At the MACE-MPA-0 (machine-learned potential) level, SrHg4Ge3 [P4/mmm] shows a VRH shear modulus G of 6.06 GPa, a Hill-averaged Young's modulus of 17.29 GPa, a single-crystal elastic constant C11 of 45.06 GPa, a single-crystal elastic constant C12 of 34.75 GPa, a single-crystal elastic constant C13 of 35.90 GPa and a single-crystal elastic constant C33 of 43.90 GPa.